Calculated properties

r²SCAN+SOC predicts that β-Mn-type Al₂Mo₃C has a density of states within about 0.4 eV of the Fermi level of 0.628 states/eV per atom.